Computed values

compound; symmetry; system; theory; result
HfRu2Si2 (hafnium ruthenium silicide); I4/mmm; substitutional Ga impurity at the Si site, 1 in 10; r²SCAN+SOC; substitution energy E_sub 1.28 eV
AsP; P3m1; neutral P vacancy, 36-atom cell; SCAN+rVV10; near-Fermi-level density of states (DOS, window half-width ≈ 0.4 eV) 0.198 states/eV per atom
SnGe2 (tin germanide); Imma; (110) facet, 4.0 Å film, hydrogen-capped; GGA-PBEsol; EA 2.84 eV
PdNiSn2; P-3m1; -; r²SCAN; average volume per atom 18.5 Å^3/atom
Y3NiGa3Si2 (yttrium nickel gallium silicide); P-62m; (10-10) facet, 17.6 Å film; HSE; work function Φ 3.03 eV
SrZnOTe; P63mc; (11-20) surface, 8.3 Å film; r²SCAN; surface formation energy 0.49 J/m²
LiAgGa2Se4 (lithium silver gallium selenide); I-4; neutral antisite Se on the Ag sublattice, 32-atom cell; r²SCAN; "total magnetization of the cell 1 μ_B; largest atomic spin magnetic moment 0.415 μ_B"
Mg-In-Sn compound Mg2In9Sn; P4/mmm; substitutional Al impurity at the Mg site, 1 in 4; GGA-PBEsol; substitution energy E_sub 0.70 eV